Task: estimate the r²SCAN result for hexagonal B4 Co11 Dy3 in No. 191.
Answer: formation energy from the elements -0.31 eV/atom

Task: estimate the HSE result for monoclinic Ac3 La1 O4 Te2 in No. 12.
Answer: formation energy from the elements -3.15 eV/atom

Q: What does HSE give for monoclinic ordered WSe$_{1.5}$S$_{0.5}$ in No. 8?
A: The computed smallest direct gap is 1.97 eV and the computed energy gap including spin-orbit interaction is 1.55 eV.

Q: What does r²SCAN give for YNbO4 in I41/amd?
A: The shear elastic modulus is 44 GPa and the E is 120 GPa.